Relaxed structures from a DFT study of a Si vacancy near the interface of Al2O3 on Si(001)

They can include metastable forms and reference structures, such as a clean host or a free molecule. Learned potentials proposed many of the starting structures, and made any amorphous part.

A periodic cell (Al54H4O93Si103, charge +2), relaxed in r2SCAN:
254
Lattice="10.8885 0 0 0 10.8885 0 0.0498 0.3116 31.9149" pbc="T T T"
O 9.723 1.697 -0.001
O 1.433 4.269 0.081
O 4.015 7.115 0.123
Si 8.364 2.603 0.538
Si 0.214 5.315 0.531
Si 5.092 5.945 0.522
Si 6.008 10.438 0.477
Si 7.751 8.777 0.649
Si 10.688 0.472 0.67
Si 2.553 3.228 0.718
Si 3.022 8.28 0.713
Si 6.841 1.36 1.824
Si 1.367 6.993 1.816
Si 6.8 6.987 1.829
Si 9.547 4.184 1.88
Si 9.49 9.728 1.907
Si 1.423 1.574 1.957
Si 4.088 4.399 2.02
Si 4.309 9.702 1.984
Si 5.518 2.874 3.132
Si 2.833 0.166 3.209
Si 8.196 5.61 3.16
Si 0.034 8.335 3.194
Si 8.175 0.187 3.346
Si 10.886 2.879 3.318
Si 5.523 8.279 3.346
Si 2.678 5.727 3.353
Si 6.847 4.234 4.539
Si 4.111 1.565 4.575
Si 1.373 4.268 4.649
Si 9.558 6.968 4.562
Si 1.436 9.715 4.578
Si 9.55 1.524 4.678
Si 4.122 7.036 4.735
Si 6.874 9.599 4.697
Si 5.618 0.298 5.835
Si 5.476 5.558 5.946
Si 0.045 0.139 5.952
Si 2.753 2.891 5.971
Si 8.188 2.914 5.966
Si 0.023 5.636 5.974
Si 8.255 8.283 6.021
Si 2.754 8.415 6.058
Si 1.419 1.47 7.304
Si 4.125 4.225 7.322
Si 9.562 4.253 7.335
Si 6.833 6.92 7.311
Si 9.61 9.668 7.34
Si 6.859 1.53 7.378
Si 1.407 6.987 7.365
Si 2.754 10.923 8.619
Si 8.238 0.131 8.684
Si 0.03 2.841 8.69
Si 5.456 2.874 8.694
Si 2.764 5.574 8.678
Si 8.194 5.574 8.733
Si 5.516 8.23 8.743
Si 0.032 8.309 8.719
Si 4.121 1.422 9.962
Si 1.394 4.207 10.021
Si 6.851 9.67 10.023
Si 9.566 1.49 10.083
Si 6.834 4.204 10.067
Si 4.103 6.919 10.068
Si 9.552 6.96 10.053
Si 1.406 9.638 10.067
Si 2.732 2.787 11.339
Si 5.507 0.152 11.366
Si 8.169 2.833 11.444
Si 0.033 5.584 11.37
Si 5.532 5.582 11.446
Si 2.748 8.271 11.435
Si 8.197 8.287 11.436
Si 0.03 0.121 11.458
Si 4.146 4.125 12.663
Si 9.528 4.268 12.707
Si 4.174 9.661 12.673
Si 1.4 1.49 12.794
Si 6.818 1.46 12.834
Si 1.365 6.901 12.783
Si 9.513 9.661 12.837
Si 6.888 6.944 12.854
Si 2.802 5.47 13.994
Si 10.833 2.912 14.052
Si 5.516 8.399 14.108
Si 2.844 10.967 14.06
Si 5.435 2.833 14.165
Si 8.26 5.543 14.232
Si 10.86 8.243 14.165
Si 8.139 11.009 14.272
Si 4.138 6.931 15.239
Si 1.43 4.152 15.363
Si 1.419 9.651 15.358
Si 9.486 1.631 15.511
Si 6.811 4.167 15.53
Si 4.086 1.444 15.559
Si 9.584 6.914 15.684
Si 6.754 9.659 15.72
Si 0.432 0.567 16.424
Si 2.143 2.245 16.581
Si 5.669 5.875 16.645
Si 2.663 8.108 16.605
Si 0.507 5.772 16.76
Si 7.944 2.705 17.045
Si 7.962 8.075 17.033
Si 5.582 0.413 17.108
O 1.56 6.991 17.129
O 6.841 6.875 17.262
O 6.958 1.362 17.5
H 0.096 0.258 17.839
H 4.871 5.332 17.759
O 3.607 8.684 17.763
O 2.207 2.325 18.232
O 0.427 5.006 18.195
O 8.518 8.734 18.385
O 8.286 3.345 18.456
O 5.179 0.357 18.73
O 1.52 10.012 19.246
Al 1.626 0.834 19.306
Al 1.064 3.611 19.258
Al 7.027 0.869 19.424
Al 3.759 8.249 19.436
O 8.788 0.599 19.591
O 2.51 4.654 19.577
O 5.463 7.613 19.559
O 0.345 2.031 19.666
O 5.427 4.696 19.805
O 7.936 5.609 19.846
Al 1.181 6.034 19.762
Al 8.658 9.621 19.931
Al 6.272 6.15 20.021
O 2.269 7.46 19.973
Al 7.641 3.772 20.147
O 10.71 7.194 20.081
O 6.588 2.29 20.305
Al 0.878 8.771 20.34
O 6.912 10.144 20.3
Al 4.44 11.069 20.433
O 2.899 1.031 20.522
Al 9.836 1.587 20.626
Al 3.917 4.418 20.565
O 0.291 4.665 20.573
Al 9.139 6.622 20.698
O 4.297 9.371 20.696
O 10.195 9.625 20.783
Al 6.044 8.683 20.974
O 8.104 8.103 21.077
O 9.08 3.121 21.15
O 4.15 3.026 21.616
O 6.113 6.637 21.762
O 5.246 0.719 21.921
O 10.634 0.921 22.034
O 6.942 4.057 22.041
O 3.421 5.491 21.99
Al 2.831 1.905 22.065
Al 5.863 2.494 22.061
Al 10.456 4.43 22.148
O 1.403 9.201 22.093
O 9.098 5.681 22.225
O 1.545 3.114 22.377
Al 10.666 10.024 22.505
Al 4.665 6.465 22.739
O 6.244 9.131 22.736
O 7.379 1.666 22.9
Al 8.225 8.444 22.884
Al 6.689 10.924 22.913
Al 8.341 3.113 22.967
Al 2.192 4.645 22.976
O 0.736 5.604 23.048
Al 7.242 5.571 23.093
O 10.017 8.3 23.163
O 8.376 10.216 23.248
O 2.193 0.884 23.329
O 4.002 7.962 23.256
O 10.085 3.16 23.438
Al 2.447 8.765 23.401
Al 0.442 1.796 23.507
Al 10.923 6.992 23.941
O 5.302 2.729 23.957
O 5.508 5.567 23.967
O 7.678 7.143 23.951
O 10.78 10.81 24.237
O 7.968 4.344 24.304
Al 5.001 9.171 24.275
O 3.006 4.147 24.439
O 5.756 10.822 24.5
O 1.484 7.838 24.569
Al 4.776 4.207 24.701
O 3.221 9.75 24.723
Al 9.164 10.477 24.833
Al 2.167 0.434 25.08
Al 5.096 1.42 25.081
O 1.054 2.05 25.294
O 10.276 6.159 25.354
Al 8.888 5.067 25.584
Al 7.423 7.678 25.637
O 5.734 8.287 25.643
O 3.466 1.57 25.685
O 8.585 9.04 25.7
Al 2.338 3.143 25.841
O 8.589 0.603 26.188
Al 2.027 8.443 26.188
O 7.742 6.101 26.444
O 1.462 10.224 26.435
O 4.528 4.349 26.481
O 5.897 2.014 26.556
O 1.865 4.89 26.603
O 3.495 7.438 26.748
O 9.886 4.237 26.813
Al 0.293 5.757 26.915
Al 3.426 5.707 27.049
Al 7.378 1.369 27.166
O 0.825 7.528 27.187
Al 5.21 8.114 27.413
Al 8.255 9.754 27.358
O 2.771 2.876 27.715
Al 4.755 2.868 27.669
O 7.267 8.298 27.682
Al 0.426 10.877 27.718
Al 9.684 2.99 27.985
O 9.964 9.735 27.967
O 7.979 2.648 28.172
Al 7.632 6.598 28.167
O 7.075 10.891 28.214
O 10.646 1.541 28.319
O 5.679 6.549 28.27
O 4.693 9.421 28.383
O 9.45 6.903 28.54
Al 10.667 8.141 28.487
O 0.519 5.239 28.693
O 4.459 1.355 28.78
Al 1.925 4.207 28.784
O 3.34 5.283 28.832
Al 2.73 1.546 28.938
O 1.802 10.956 28.937
O 5.62 3.777 28.959
Al 5.475 10.753 29.097
O 7.973 5.232 29.3
Al 5.017 5.399 29.406
Al 7.305 3.639 29.517
Al 9.823 5.421 29.612
O 9.909 3.514 29.689
O 1.681 2.721 29.879
O 0.571 8.578 29.913
Al 10.893 2.092 30.134
Al 1.398 9.957 30.365
O 5.72 10.905 30.832
O 0.386 0.455 31.032
O 5.5 5.555 31.046
O 7.523 3.178 31.159
O 10.27 6.026 31.183
H 8.244 8.708 31.192
O 2.598 9.662 31.53
H 3.452 2.94 31.571

A periodic cell (Al54H4O93Si103, charge +2), relaxed in r2SCAN:
254
Lattice="10.8885 0 0 0 10.8885 0 0.0498 0.3116 31.9149" pbc="T T T"
O 1.441 4.263 0.074
O 4.023 7.12 0.124
Si 8.367 2.596 0.544
Si 0.224 5.31 0.531
Si 5.094 5.944 0.526
Si 6.011 10.439 0.493
Si 10.692 0.464 0.669
Si 2.562 3.215 0.704
Si 3.03 8.279 0.723
Si 7.743 8.775 0.652
Si 1.373 6.977 1.821
Si 6.794 6.994 1.845
Si 6.871 1.357 1.851
Si 9.552 4.183 1.882
Si 9.49 9.721 1.895
Si 1.432 1.566 1.951
Si 4.101 4.378 2
Si 4.309 9.703 2
Si 5.517 2.866 3.146
Si 2.838 0.176 3.228
Si 8.196 5.61 3.166
Si 0.026 8.332 3.179
Si 0.01 2.87 3.316
Si 2.705 5.699 3.337
Si 8.205 0.157 3.37
Si 5.532 8.297 3.377
Si 6.851 4.238 4.545
Si 1.419 9.692 4.544
Si 4.156 1.56 4.581
Si 1.365 4.265 4.645
Si 9.547 6.976 4.562
Si 9.582 1.531 4.698
Si 4.106 7.014 4.708
Si 6.865 9.656 4.723
Si 0.096 0.117 5.988
Si 5.47 0.204 6.004
Si 2.796 2.898 5.962
Si 8.194 2.911 5.98
Si 0.014 5.633 5.974
Si 5.487 5.586 5.952
Si 8.236 8.299 6.02
Si 2.726 8.41 6.034
Si 6.856 1.539 7.347
Si 1.404 1.562 7.296
Si 4.132 4.252 7.324
Si 9.556 4.26 7.329
Si 6.834 6.941 7.332
Si 1.399 6.972 7.341
Si 9.59 9.687 7.345
Si 4.105 9.769 7.397
Si 8.216 0.15 8.689
Si 0.035 2.855 8.716
Si 5.441 2.86 8.674
Si 2.764 5.594 8.68
Si 8.183 5.583 8.728
Si 0.035 8.318 8.686
Si 5.457 8.335 8.717
Si 4.053 1.435 9.924
Si 1.39 4.24 10.032
Si 6.866 9.664 10.045
Si 9.545 1.502 10.084
Si 6.817 4.203 10.066
Si 4.129 6.923 10.062
Si 9.542 6.972 10.067
Si 1.255 9.523 10.244
Si 5.463 0.152 11.317
Si 2.697 2.778 11.324
Si 8.149 2.845 11.439
Si 0.02 5.603 11.373
Si 5.515 5.586 11.438
Si 2.794 8.27 11.445
Si 8.193 8.308 11.445
Si 10.891 0.161 11.492
Si 4.148 4.11 12.646
Si 9.515 4.274 12.708
Si 4.177 9.684 12.691
Si 1.396 1.505 12.822
Si 6.79 1.467 12.814
Si 1.345 6.91 12.791
Si 6.883 6.939 12.855
Si 9.501 9.645 12.865
Si 2.799 5.468 13.979
Si 10.819 2.925 14.055
Si 5.516 8.401 14.108
Si 2.839 10.974 14.075
Si 5.42 2.834 14.163
Si 8.251 5.551 14.233
Si 10.866 8.259 14.184
Si 8.115 11.019 14.265
Si 4.131 6.929 15.229
Si 1.42 4.162 15.361
Si 1.421 9.661 15.379
Si 9.472 1.64 15.508
Si 6.802 4.167 15.53
Si 4.08 1.452 15.569
Si 9.579 6.915 15.688
Si 6.747 9.664 15.722
Si 0.417 0.579 16.428
Si 2.132 2.254 16.582
Si 5.662 5.88 16.642
Si 2.659 8.108 16.61
Si 0.502 5.78 16.762
Si 7.934 2.708 17.047
Si 7.958 8.08 17.032
Si 5.577 0.42 17.116
O 1.552 6.999 17.134
O 6.838 6.878 17.252
O 6.954 1.364 17.505
H 0.076 0.27 17.841
H 4.866 5.34 17.759
O 3.619 8.672 17.759
O 2.2 2.33 18.232
O 0.425 5.006 18.191
O 8.517 8.737 18.383
O 8.287 3.349 18.456
O 5.172 0.358 18.734
O 1.522 10.017 19.239
Al 1.625 0.839 19.311
Al 1.051 3.616 19.264
Al 7.026 0.868 19.433
Al 3.765 8.245 19.437
O 8.786 0.599 19.594
O 2.498 4.655 19.588
O 5.47 7.614 19.56
O 0.342 2.033 19.669
O 5.413 4.704 19.803
Al 1.178 6.039 19.767
O 7.935 5.608 19.851
Al 8.657 9.619 19.934
Al 6.271 6.149 20.029
O 2.27 7.464 19.971
O 10.71 7.202 20.08
Al 7.65 3.772 20.153
O 6.587 2.296 20.304
Al 0.881 8.778 20.34
O 6.912 10.141 20.298
Al 4.435 11.07 20.442
O 2.895 1.034 20.528
Al 9.835 1.584 20.632
Al 3.91 4.423 20.572
O 0.268 4.677 20.566
Al 9.145 6.616 20.705
O 4.296 9.37 20.698
O 10.197 9.632 20.782
Al 6.045 8.682 20.978
O 8.109 8.102 21.08
O 9.081 3.118 21.155
O 4.146 3.028 21.62
O 6.112 6.644 21.765
O 5.252 0.72 21.92
O 10.637 0.923 22.037
O 6.942 4.061 22.041
O 3.422 5.498 21.994
Al 2.814 1.92 22.065
Al 5.862 2.497 22.065
O 1.404 9.208 22.094
Al 10.468 4.425 22.157
O 9.101 5.676 22.231
O 1.533 3.137 22.363
Al 10.664 10.026 22.508
Al 4.668 6.469 22.746
O 6.246 9.135 22.738
O 7.382 1.669 22.899
Al 8.226 8.445 22.888
Al 6.692 10.927 22.916
Al 8.342 3.117 22.971
Al 2.195 4.654 22.982
O 0.74 5.613 23.048
Al 7.245 5.572 23.1
O 10.019 8.303 23.165
O 8.379 10.219 23.247
O 2.184 0.905 23.335
O 4.003 7.964 23.261
O 10.085 3.158 23.447
Al 2.449 8.771 23.404
Al 0.431 1.787 23.526
Al 0.036 6.996 23.947
O 5.308 2.731 23.959
O 5.51 5.567 23.97
O 7.677 7.145 23.954
O 10.773 10.819 24.24
O 7.968 4.345 24.307
Al 5.002 9.178 24.278
O 3.009 4.14 24.437
O 5.763 10.826 24.504
O 1.485 7.847 24.573
Al 4.777 4.207 24.707
O 3.228 9.768 24.708
Al 9.158 10.482 24.837
Al 2.176 0.441 25.086
Al 5.101 1.423 25.087
O 1.056 2.052 25.306
O 10.277 6.158 25.354
Al 8.888 5.066 25.588
Al 7.42 7.681 25.643
O 5.732 8.291 25.646
O 3.471 1.576 25.691
O 8.582 9.043 25.701
Al 2.339 3.15 25.85
O 8.584 0.606 26.19
Al 2.02 8.439 26.199
O 7.742 6.102 26.445
O 1.466 10.223 26.435
O 4.526 4.351 26.485
O 5.899 2.018 26.562
O 1.869 4.898 26.594
O 9.888 4.235 26.814
O 3.491 7.444 26.754
Al 0.295 5.752 26.917
Al 3.426 5.711 27.058
Al 7.378 1.371 27.175
O 0.819 7.525 27.189
Al 5.21 8.119 27.419
Al 8.254 9.756 27.363
O 2.769 2.882 27.723
Al 4.755 2.87 27.676
O 7.267 8.297 27.681
Al 0.429 10.876 27.724
Al 9.686 2.988 27.989
O 9.965 9.734 27.966
O 7.979 2.65 28.178
Al 7.632 6.597 28.17
O 7.076 10.892 28.222
O 10.645 1.538 28.324
O 5.676 6.548 28.266
O 4.7 9.424 28.396
O 9.449 6.902 28.544
Al 10.664 8.14 28.49
O 0.521 5.237 28.693
O 4.459 1.357 28.784
Al 1.926 4.206 28.807
O 3.34 5.285 28.84
Al 2.729 1.547 28.944
O 1.808 10.952 28.938
O 5.62 3.78 28.965
Al 5.478 10.758 29.113
O 7.973 5.232 29.301
Al 5.019 5.403 29.411
Al 7.304 3.64 29.525
Al 9.823 5.419 29.616
O 9.91 3.515 29.69
O 1.676 2.716 29.884
O 0.577 8.576 29.91
Al 10.886 2.09 30.145
Al 1.402 9.954 30.369
O 5.722 10.923 30.847
O 0.388 0.45 31.029
O 5.516 5.57 31.045
O 7.527 3.175 31.165
O 10.275 6.02 31.185
H 8.225 8.7 31.192
O 2.596 9.656 31.539
H 3.448 2.918 31.551
O 9.783 2.008 31.91

A periodic cell (Al54H4O93Si103, charge -2), relaxed in r2SCAN:
254
Lattice="10.8885 0 0 0 10.8885 0 0.0498 0.3116 31.9149" pbc="T T T"
O 4.131 7.069 0.062
Si 5.194 5.904 0.541
Si 6.116 10.408 0.525
Si 8.432 2.524 0.582
Si 2.661 3.215 0.603
Si 0.272 5.281 0.553
Si 3.133 8.247 0.641
Si 7.813 8.727 0.625
Si 10.755 0.397 0.675
Si 6.899 6.933 1.836
Si 1.465 6.957 1.756
Si 1.494 1.597 1.88
Si 9.546 9.664 1.878
Si 7.048 1.266 1.97
Si 9.711 4.001 1.973
Si 4.175 4.334 1.971
Si 4.372 9.674 1.953
Si 2.885 0.168 3.147
Si 5.606 2.809 3.149
Si 8.31 5.532 3.149
Si 0.111 8.313 3.124
Si 2.751 5.652 3.276
Si 5.598 8.264 3.328
Si 8.494 0.129 3.524
Si 0.092 2.62 3.502
Si 9.603 6.981 4.526
Si 1.255 9.911 4.454
Si 4.171 1.552 4.556
Si 6.995 4.135 4.556
Si 1.414 4.247 4.591
Si 4.109 7.013 4.622
Si 6.932 9.656 4.641
Si 10.318 0.825 5.249
Si 5.527 0.185 5.929
Si 8.434 2.702 5.935
Si 2.782 2.905 5.935
Si 0.041 5.622 5.925
Si 5.535 5.573 5.886
Si 2.673 8.478 5.855
Si 8.269 8.321 5.98
Si 1.197 1.549 7.061
Si 9.604 9.934 7.064
Si 1.379 7.066 7.243
Si 6.862 1.588 7.297
Si 4.132 4.288 7.262
Si 9.533 4.284 7.292
Si 6.837 6.976 7.275
Si 4.072 9.755 7.253
Si 2.628 0.242 8.514
Si 10.888 8.501 8.512
Si 8.215 0.18 8.609
Si 0.04 2.927 8.608
Si 5.462 2.942 8.631
Si 2.759 5.678 8.594
Si 5.45 8.372 8.606
Si 8.191 5.652 8.652
Si 4.042 1.565 9.906
Si 9.556 7.105 9.919
Si 9.556 1.562 9.998
Si 1.389 4.306 9.955
Si 6.835 4.282 10.008
Si 4.119 7.001 9.998
Si 6.838 9.727 9.968
Si 1.363 9.751 9.97
Si 5.463 0.24 11.265
Si 2.725 2.914 11.312
Si 0.018 5.709 11.267
Si 2.728 8.367 11.328
Si 10.898 0.197 11.393
Si 8.165 2.905 11.373
Si 5.517 5.663 11.38
Si 8.189 8.379 11.364
Si 4.146 4.225 12.641
Si 9.524 4.362 12.628
Si 4.152 9.747 12.605
Si 1.381 1.577 12.739
Si 1.357 6.999 12.706
Si 6.791 1.534 12.759
Si 6.889 7.017 12.792
Si 9.502 9.737 12.785
Si 2.795 5.576 13.942
Si 2.831 0.161 14.009
Si 10.818 3.002 13.991
Si 5.503 8.472 14.039
Si 5.433 2.909 14.127
Si 10.859 8.33 14.113
Si 8.116 0.198 14.21
Si 8.253 5.615 14.176
Si 4.134 7.013 15.21
Si 1.421 4.239 15.309
Si 1.427 9.717 15.326
Si 4.078 1.52 15.533
Si 9.471 1.705 15.464
Si 6.82 4.23 15.513
Si 9.58 6.986 15.635
Si 6.744 9.726 15.669
Si 0.438 0.65 16.358
Si 2.126 2.333 16.533
Si 5.667 5.942 16.609
Si 2.662 8.172 16.581
Si 0.501 5.844 16.712
Si 7.945 2.746 17.03
Si 7.951 8.136 16.983
Si 5.566 0.464 17.074
O 1.555 7.056 17.119
O 6.821 6.952 17.257
O 6.943 1.407 17.504
H 4.877 5.406 17.737
H 0.13 0.38 17.796
O 3.575 8.722 17.789
O 2.117 2.391 18.206
O 0.427 5.072 18.162
O 8.493 8.771 18.364
O 8.307 3.33 18.476
O 5.169 0.394 18.727
Al 1.566 0.865 19.245
Al 0.974 3.641 19.235
O 1.444 10.041 19.274
Al 6.993 0.877 19.401
Al 3.708 8.25 19.442
O 8.753 0.588 19.598
O 5.401 7.582 19.634
O 0.303 2.049 19.701
O 2.41 4.659 19.658
Al 1.107 6.056 19.737
O 5.322 4.7 19.832
O 7.888 5.567 19.881
Al 8.618 9.6 19.923
O 2.215 7.473 19.987
Al 6.224 6.112 20.076
O 10.655 7.224 20.085
Al 7.667 3.736 20.16
O 6.57 2.292 20.316
O 6.887 10.138 20.303
Al 4.39 0.225 20.414
Al 0.824 8.785 20.351
O 2.84 1.065 20.49
O 0.112 4.72 20.507
Al 9.803 1.549 20.644
Al 3.836 4.412 20.611
Al 9.127 6.553 20.726
O 4.249 9.409 20.672
O 10.133 9.616 20.811
Al 5.985 8.713 20.958
O 8.068 8.057 21.083
O 9.069 3.084 21.195
O 4.086 3.006 21.658
O 6.11 6.56 21.821
O 5.228 0.712 21.908
Al 2.675 1.953 22.027
O 3.395 5.486 22.041
O 10.556 0.887 22.071
Al 5.824 2.488 22.087
O 6.923 4.024 22.074
O 1.338 9.183 22.123
Al 10.494 4.351 22.155
O 1.449 3.233 22.255
O 9.082 5.63 22.271
Al 10.581 9.985 22.531
O 6.178 9.109 22.723
Al 4.659 6.426 22.786
O 7.364 1.636 22.912
Al 8.176 8.387 22.887
Al 6.655 10.903 22.891
Al 8.316 3.094 22.998
Al 2.17 4.647 23.023
Al 7.213 5.535 23.131
O 0.711 5.599 23.062
O 9.968 8.258 23.196
O 8.327 10.164 23.232
O 2.045 0.955 23.316
O 3.962 7.916 23.264
Al 2.405 8.715 23.404
O 10.06 3.109 23.494
Al 0.304 1.676 23.621
O 5.325 2.735 23.993
O 5.472 5.528 24.025
Al 10.873 6.948 23.979
O 7.616 7.123 23.992
O 7.946 4.314 24.348
Al 4.954 9.166 24.263
O 10.666 10.788 24.267
O 2.968 4.034 24.443
O 5.765 10.796 24.501
O 1.448 7.81 24.599
O 3.209 9.797 24.588
Al 4.723 4.18 24.772
Al 9.043 10.468 24.847
Al 2.171 0.397 25.063
Al 5.102 1.399 25.085
O 0.997 1.958 25.379
O 10.231 6.109 25.384
O 3.456 1.504 25.587
Al 8.842 5.047 25.641
Al 7.325 7.657 25.686
O 5.62 8.252 25.662
O 8.473 9.039 25.711
Al 2.279 3.09 25.91
O 8.512 0.627 26.174
Al 1.914 8.332 26.265
O 1.441 10.134 26.412
O 4.478 4.371 26.544
O 1.785 4.869 26.513
O 7.686 6.077 26.486
O 5.847 1.997 26.592
O 9.845 4.236 26.9
O 3.38 7.354 26.864
Al 0.269 5.657 26.975
Al 7.331 1.359 27.213
Al 3.262 5.587 27.193
O 0.69 7.457 27.205
Al 8.185 9.719 27.389
Al 5.103 8.065 27.456
O 2.835 2.763 27.627
Al 4.688 2.832 27.714
O 7.189 8.257 27.668
Al 0.409 10.841 27.711
O 9.915 9.704 27.94
Al 9.664 2.958 28.054
O 7.951 2.618 28.233
Al 7.549 6.569 28.219
O 7.032 10.858 28.226
O 5.611 6.522 28.333
O 10.574 1.474 28.354
O 4.666 9.399 28.427
Al 10.584 8.115 28.521
O 9.324 6.937 28.669
O 0.499 5.334 28.823
O 4.433 1.326 28.864
Al 2.689 1.584 28.915
O 1.798 10.956 28.883
O 5.576 3.745 28.989
O 3.243 5.22 29.02
Al 5.44 10.732 29.176
O 7.927 5.171 29.304
Al 4.977 5.356 29.476
Al 7.242 3.594 29.591
O 9.949 3.509 29.717
Al 1.746 4.497 29.734
Al 9.73 5.42 29.677
O 1.629 2.68 29.905
O 0.608 8.569 29.856
Al 10.845 2.003 30.181
Al 1.468 9.928 30.326
O 5.825 10.927 30.865
O 0.451 0.377 31.018
O 5.597 5.49 31.057
H 8.249 8.662 31.141
O 7.576 3.14 31.204
O 10.229 5.955 31.254
H 3.543 2.975 31.41
O 2.742 9.568 31.377
O 1.642 4.659 31.627
O 9.814 1.913 31.842
